DFT results

PBE run on monoclinic Ga4Al3As7 [No. 8], ordered Cm structure with 48% unlike-atom pairs finished: hole mass (harmonic mean over directions) = 0.126 m_e
PBEsol run on monoclinic Li4InVO6 [No. 8], ε_biax = -0.5% in the (001) plane finished: calculated band gap = 2.5 eV
r2SCAN run on cubic LaAlO3, [001], [110] shear strain component = +2.25% finished: mean electron effective mass = 0.55 electron masses
SevenNet-l3i5+D3(BJ) (machine-learned potential) run on CsCl-type RbBr, uniaxial [110] strain of +1.5% finished: lowest optical phonon at the zone centre (negative if imaginary) = 67.95 cm⁻¹